Simulation summary

amorphous Ga-Zn-O with Ga:Zn = 1:1, O atom (neighbours Ga at 1.81 Å (which has 4 O), Zn at 1.91 Å (4 O), Zn at 1.91 Å (4 O)), quenched, defect-free, sample ID 6, 1 eV broadening applied, energy calibrant: measured ZnO peak by r2SCAN with a full core hole (remark: such values missed their lab check; a learned potential made the glass) -> oxygen K-edge photoabsorption onset (defined by σ reaching 0.25 Mb) 532.14 eV, O K-edge XAS centroid (528–548 eV) 538.78 eV, X-ray absorption peak energy Ep (O K edge, 1st of 4 peaks) 533.8 eV, O K-edge absorption peak energy (2nd of 4 peaks) 536.9 eV, position of the 3rd of 4 oxygen K-edge X-ray absorption peaks 538.7 eV, O K-edge XANES peak energy (peak 4 of 4) 544.9 eV
amorphous In-Ga-Zn oxide (In:Ga:Zn = 1:3:2), O atom (neighbours Ga at 1.89 Å (which has 4 O), Zn at 1.93 Å (3 O), Ga at 1.96 Å (5 O); 2.99 Å from the defect) at an O vacancy (charge 0; the missing O was bonded to 2 Ga and 1 Zn; nearest metals Ga at 1.5 Å, Ga at 1.6 Å, Zn at 1.9 Å, Ga at 3.5 Å and Zn at 3.5 Å), 1 eV broadening, energy scale calibrated to ZnO's measured peak by r2SCAN with half a core hole (remark: such values missed their lab check; a learned potential made the glass) -> oxygen K-edge photoabsorption onset (defined by σ reaching 0.25 Mb) 531.34 eV, O K-edge XAS centroid (528–548 eV) 538.77 eV, X-ray absorption peak energy Ep (O K edge, 1st of 5 peaks) 531.9 eV, O K-edge absorption peak energy (2nd of 5 peaks) 535.0 eV, position of the 3rd of 5 oxygen K-edge X-ray absorption peaks 537.3 eV, O K-edge XANES peak energy (peak 4 of 5) 539.7 eV
amorphous In-Ga oxide (In:Ga = 3:1), O atom (neighbours In at 2.06 Å (which has 5 O), In at 2.09 Å (6 O), In at 2.11 Å (5 O)), defect-free, quenched sample 6, 1 eV broadening, energy scale calibrated to ZnO's measured peak by r2SCAN with a full core hole (remark: such values missed their lab check; a learned potential made the glass) -> oxygen K-edge photoabsorption onset (defined by σ reaching 0.25 Mb) 531.52 eV, O K-edge XAS centroid (528–548 eV) 538.19 eV, X-ray absorption peak energy Ep (O K edge, 1st of 2 peaks) 533.4 eV, O K-edge absorption peak energy (2nd of 2 peaks) 536.9 eV
amorphous InGaZnO4 (cooled at 270 K/ps), O atom (of a hydroxyl; neighbours In at 2.15 Å (which has 5 O), In at 2.19 Å (6 O); H at 0.972 Å; 0.97 Å from the defect) at interstitial H (charge +1; as a hydroxyl; nearest metals Zn at 2.6 Å, In at 2.6 Å, In at 2.7 Å, Ga at 3.4 Å and Ga at 3.4 Å), 1 eV broadening, energy scale calibrated to ZnO's measured peak by r2SCAN with a full core hole (remark: such values missed their lab check; a learned potential made the glass) -> oxygen K-edge photoabsorption onset (defined by σ reaching 0.25 Mb) 533.48 eV, O K-edge XAS centroid (528–548 eV) 538.96 eV, X-ray absorption peak energy Ep (O K edge, 1st of 2 peaks) 535.8 eV, O K-edge absorption peak energy (2nd of 2 peaks) 537.8 eV
amorphous In-Ga-O with In:Ga = 1:2, O atom (of a hydroxyl; neighbours Ga at 1.87 Å (which has 4 O), In at 2.17 Å (6 O); H at 1.016 Å; 1.02 Å from the defect) at interstitial H (charge +1; as a hydroxyl; nearest metals Ga at 2.3 Å, In at 2.5 Å, Ga at 2.7 Å, Ga at 2.8 Å and In at 3.1 Å), spectrum broadened by 1 eV, photon energies calibrated using the experimental ZnO peak by r2SCAN with a full core hole (remark: such values missed their lab check; a learned potential made the glass) -> oxygen K-edge photoabsorption onset (defined by σ reaching 0.25 Mb) 533.64 eV, O K-edge XAS centroid (528–548 eV) 539.47 eV, X-ray absorption peak energy Ep (O K edge, 1st of 2 peaks) 535.1 eV, O K-edge absorption peak energy (2nd of 2 peaks) 539.9 eV
amorphous Ga-Zn-O with Ga:Zn = 2:1, O atom (neighbours Ga at 1.85 Å (which has 4 O), Ga at 1.88 Å (4 O), Zn at 1.97 Å (4 O)), defect-free melt-quenched model 8, after rearrangement to a lower-energy configuration, 1 eV broadening, energies calibrated against the measured peak of ZnO by r2SCAN with a full core hole (remark: such values missed their lab check; a learned potential made the glass) -> oxygen K-edge photoabsorption onset (defined by σ reaching 0.25 Mb) 532.88 eV, O K-edge XAS centroid (528–548 eV) 538.63 eV, X-ray absorption peak energy Ep (O K edge, 1st of 2 peaks) 534.1 eV, O K-edge absorption peak energy (2nd of 2 peaks) 545.1 eV
amorphous Ga-Zn oxide (Ga:Zn = 5:1), O atom (neighbours Ga at 1.80 Å (which has 4 O), Ga at 1.92 Å (6 O), Zn at 1.95 Å (4 O)), defect-free, quenched sample 7, 1 eV broadening, energy scale calibrated to ZnO's measured peak by r2SCAN with half a core hole (remark: such values missed their lab check; a learned potential made the glass) -> oxygen K-edge photoabsorption onset (defined by σ reaching 0.25 Mb) 532.57 eV, O K-edge XAS centroid (528–548 eV) 539.55 eV, X-ray absorption peak energy Ep (O K edge, 1st of 2 peaks) 535.7 eV, O K-edge absorption peak energy (2nd of 2 peaks) 538.5 eV
amorphous In-Ga-Zn oxide (In:Ga:Zn = 1:2:1), O atom (neighbours Ga at 1.85 Å (which has 4 O), Zn at 1.96 Å (4 O), In at 2.21 Å (6 O)), defect-free, quenched sample 7, 1 eV broadening, energy scale calibrated to ZnO's measured peak by r2SCAN with half a core hole (remark: such values missed their lab check; a learned potential made the glass) -> oxygen K-edge photoabsorption onset (defined by σ reaching 0.25 Mb) 532.16 eV, O K-edge XAS centroid (528–548 eV) 538.44 eV, X-ray absorption peak energy Ep (O K edge, 1st of 2 peaks) 534.6 eV, O K-edge absorption peak energy (2nd of 2 peaks) 537.0 eV
amorphous In-Zn-O with In:Zn = 1:2, O atom (neighbours Zn at 2.01 Å (which has 4 O), Zn at 2.03 Å (4 O), In at 2.21 Å (6 O), In at 2.23 Å (5 O)), quenched, defect-free, sample ID 2, 1 eV broadening applied, energy calibrant: measured ZnO peak by r2SCAN with half a core hole (remark: such values missed their lab check; a learned potential made the glass) -> oxygen K-edge photoabsorption onset (defined by σ reaching 0.25 Mb) 531.15 eV, O K-edge XAS centroid (528–548 eV) 538.59 eV, X-ray absorption peak energy Ep (O K edge, 1st of 4 peaks) 533.1 eV, O K-edge absorption peak energy (2nd of 4 peaks) 537.9 eV, position of the 3rd of 4 oxygen K-edge X-ray absorption peaks 543.7 eV, O K-edge XANES peak energy (peak 4 of 4) 547.2 eV
amorphous In-Zn-O with In:Zn = 2:1, O atom (neighbours Zn at 2.02 Å (which has 4 O), In at 2.06 Å (5 O), In at 2.16 Å (4 O), In at 2.24 Å (6 O)), quenched, defect-free, sample ID 1, 1 eV broadening applied, energy calibrant: measured ZnO peak by r2SCAN with half a core hole (remark: such values missed their lab check; a learned potential made the glass) -> oxygen K-edge photoabsorption onset (defined by σ reaching 0.25 Mb) 531.51 eV, O K-edge XAS centroid (528–548 eV) 538.58 eV, X-ray absorption peak energy Ep (O K edge, 1st of 3 peaks) 533.7 eV, O K-edge absorption peak energy (2nd of 3 peaks) 537.3 eV, position of the 3rd of 3 oxygen K-edge X-ray absorption peaks 539.0 eV
amorphous Ga2O3, mean spectrum of 8 random O atoms, defect-free, quenched sample 8, 1 eV broadening, energy scale calibrated to ZnO's measured peak by LAK with a full core hole on r2SCAN geometries (remark: such values missed their lab check; a learned potential made the glass) -> oxygen K-edge photoabsorption onset (defined by σ reaching 0.25 Mb) 532.75 eV, O K-edge XAS centroid (528–548 eV) 538.96 eV, X-ray absorption peak energy Ep (O K edge, 1st of 2 peaks) 534.9 eV, O K-edge absorption peak energy (2nd of 2 peaks) 540.0 eV
amorphous In-Ga oxide (In:Ga = 2:1), O atom (of those within 4 Å) whose 1s level changes most at an O vacancy (charge 0) by LAK with a full core hole on r2SCAN geometries (remark: such values missed their lab check; a learned potential made the glass; some sites may ionize in a larger cell; some sites aren't minima in HSE06; some sites include a lasting rearrangement of the glass) -> 29-site average of the O K-shell photoabsorption threshold Eth (0.25 Mb crossing, 1 eV smearing, calibrated to the experimental ZnO peak position) 531.57 eV, lower end of the range of oxygen K-edge onsets across 29 sites (defined at 0.25 Mb, 1 eV spectral broadening, energy axis calibrated with the measured ZnO peak) 530.89 eV, maximum O K-edge absorption onset over 29 sites (cross-section threshold 0.25 Mb, 1 eV broadening, calibrated to the measured ZnO peak) 532.77 eV, 1σ width of the distribution of O K-edge absorption onset energies over 29 sites 0.47 eV, onset energy of oxygen K-shell absorption (0.25 Mb crossing, 1 eV spectral broadening, calibrated with the measured ZnO peak, average of the 4 atoms with bonds to 2 In and 1 Ga) 531.19 eV, onset energy of oxygen K-shell absorption (0.25 Mb crossing, 1 eV spectral broadening, calibrated with the measured ZnO peak, average of the 6 atoms with bonds to 2 In and 2 Ga) 531.84 eV
amorphous Ga-Zn-O with Ga:Zn = 1:5, O atom (of a hydroxyl; neighbours Ga at 1.90 Å (which has 4 O), Zn at 2.19 Å (4 O), Zn at 2.41 Å (4 O); H at 0.991 Å; 0.99 Å from the defect) at interstitial H (charge +1; as a hydroxyl; nearest metals Zn at 2.4 Å, Ga at 2.5 Å, Zn at 2.6 Å, Zn at 2.6 Å and Zn at 2.8 Å), spectrum broadened by 1 eV, photon energies calibrated using the experimental ZnO peak by LAK with a full core hole on r2SCAN geometries (remark: such values missed their lab check; a learned potential made the glass; includes a lasting rearrangement of the glass) -> oxygen K-edge photoabsorption onset (defined by σ reaching 0.25 Mb) 533.50 eV, O K-edge XAS centroid (528–548 eV) 539.29 eV, X-ray absorption peak energy Ep (O K edge, 1st of 2 peaks) 537.2 eV, O K-edge absorption peak energy (2nd of 2 peaks) 546.3 eV
amorphous In-Ga-Zn oxide (In:Ga:Zn = 2:3:1), O atom (neighbours Ga at 1.80 Å (which has 4 O), Ga at 1.85 Å (4 O), In at 2.28 Å (5 O); 3.38 Å from the defect) at an O vacancy (charge +2; the missing O was bonded to 1 In and 2 Ga; nearest metals Ga at 2.4 Å, In at 2.5 Å, Ga at 3.4 Å, In at 3.4 Å and Ga at 3.4 Å), 1 eV broadening, energy scale calibrated to ZnO's measured peak by LAK with a full core hole on r2SCAN geometries (remark: such values missed their lab check; a learned potential made the glass; includes a lasting rearrangement of the glass) -> oxygen K-edge photoabsorption onset (defined by σ reaching 0.25 Mb) 531.96 eV, O K-edge XAS centroid (528–548 eV) 538.59 eV, X-ray absorption peak energy Ep (O K edge, 1st of 2 peaks) 533.8 eV, O K-edge absorption peak energy (2nd of 2 peaks) 538.5 eV
amorphous 3:2:1 indium-gallium-zinc oxide, O atom (neighbours Ga at 1.80 Å (which has 4 O), Ga at 1.88 Å (5 O), Ga at 1.96 Å (6 O)), quenched, defect-free, sample ID 2, 1 eV broadening applied, energy calibrant: measured ZnO peak by LAK with a full core hole on r2SCAN geometries (remark: such values missed their lab check; a learned potential made the glass) -> oxygen K-edge photoabsorption onset (defined by σ reaching 0.25 Mb) 532.88 eV, O K-edge XAS centroid (528–548 eV) 538.97 eV, X-ray absorption peak energy Ep (O K edge, 1st of 3 peaks) 536.0 eV, O K-edge absorption peak energy (2nd of 3 peaks) 537.9 eV, position of the 3rd of 3 oxygen K-edge X-ray absorption peaks 541.5 eV
amorphous In-Zn-O with In:Zn = 1:5, O atom (neighbours Zn at 1.96 Å (which has 4 O), Zn at 1.99 Å (4 O), Zn at 2.00 Å (4 O), In at 2.12 Å (5 O)), quenched, defect-free, sample ID 5, 1 eV broadening applied, energy calibrant: measured ZnO peak by LAK with a full core hole on r2SCAN geometries (remark: such values missed their lab check; a learned potential made the glass) -> oxygen K-edge photoabsorption onset (defined by σ reaching 0.25 Mb) 531.70 eV, O K-edge XAS centroid (528–548 eV) 538.69 eV, X-ray absorption peak energy Ep (O K edge, 1st of 2 peaks) 534.5 eV, O K-edge absorption peak energy (2nd of 2 peaks) 539.3 eV